Calculated properties

1. ScHI₂ (R3m), +1.5% shear strain between [1-100] and [0001]: mBJ (remark: doubtful) CBM effective mass 1.40 m0
2. CaCo₂Ga₂ (I4/mmm), on the lattice of CaCo2Si2: PET-OMat-S (machine-learned potential) polycrystalline shear modulus in the Voigt-Reuss-Hill approximation 34.34 GPa, VRH Young's modulus 95.14 GPa, elastic tensor component C11 158.1 GPa, elastic tensor component C12 115.3 GPa, elastic tensor component C13 131.7 GPa, elastic tensor component C33 186.2 GPa
3. Na2UF8 (I4/mmm), +1.2% biaxial strain in the (001) plane: HSE06 strain perpendicular to the (001) plane -0.479 %
4. SnZnSe₂ (P3m1): r2SCAN+rVV10 E_f -0.48 eV atom⁻¹